Computed values

We ran PET-OMat-S (machine-learned potential) on V2ZrTi2N5 [Cm] and found that its volume is 9.9 Å³ per atom.